Calculated properties

Q: What does PBEsol give for hexagonal BaPtZn (space group P6₃/mmc)?
A: The formation energy is -0.61 eV atom⁻¹.

Task: estimate the SG4 result for CsPbAs (space group R3m) (remark: doubtful: it includes the strain energy of another functional's geometry).
Answer: formation energy -0.27 eV atom⁻¹